First-principles data

Calculations on monoclinic Ge2 S2 Te1 (#9) with r2SCAN+rVV10 yield an E_f of -0.11 eV atom⁻¹.

With r2SCAN+rVV10 and r2SCAN, we obtain for monoclinic Ba1 Ge2 La2 S8 (#9) an elastic tensor component C11 of 55.7 GPa, an elastic tensor component C12 of 30.1 GPa, an elastic tensor component C13 of 28.0 GPa, an elastic tensor component C22 of 63.6 GPa, an elastic tensor component C23 of 33.2 GPa and an elastic tensor component C33 of 83.8 GPa.